First-principles data

r2SCAN+rVV10 gives RbAgUSe3 (space group Cmcm) a magnetization M of 0.33 μB/atom.